When monoclinic Sc2In4O9 (Cm) is calculated with DFT (r2SCAN) (remark: doubtful: it includes the strain energy of another functional's geometry), the energy of mixing from In2O3 and Sc2O3 in the C2/m structure is 13.35 meV/atom.